Simulation summary

compound; case; theory; density of electronic states g(E) within roughly 0.2 eV on either side of the Fermi level [states/eV per atom]
HfZrBi2Br2; 2D sheet; PBEsol; 0.521